amorphous InGaZnO$_4$, H atom (neighbours Ga at 1.60 Å (which has 3 O), Ga at 2.12 Å (4 O); nearest O at 2.47 and 2.63 Å) at an O vacancy holding one H (charge -1; as H on metal; the missing O was bonded to 2 In and 1 Ga; nearest metals Ga at 2.1 Å, Ga at 2.3 Å, In at 2.6 Å, In at 2.8 Å and In at 3.5 Å) by LAK on r²SCAN geometries (remark: such values missed their lab check, which had only other elements; a learned potential made the glass; it may ionize in a larger cell; metals trap two of the electrons, and in HSE06 such forms are almost never as stable as charge +1) → ²H C_Q 0.076 MHz, quadrupolar asymmetry parameter η$_Q$ 0.09